Computed values

Formula & Space group & Theory & Result \\
\hline
MgCu₃Zn₉ intermetallic & #12 & DFT-r2SCAN & L* value 90; CIELAB a* (+ red, − green) 1; color parameter b* 3; metric chroma C*ab 3 \\
Zr2GaN & P63/mmc & DFT-r2SCAN & electric field gradient Vzz at Zr 1.97 ×10²¹ V/m²; ηQ(Zr) 0.00; magnitude of e²qQ/h at the Zr site 8.40 MHz; Zr NQR frequency ν_NQR (highest line) 2.52 MHz; electric field gradient Vzz at Ga -16.0 ×10²¹ V/m²; ηQ(Ga) 0.00 \\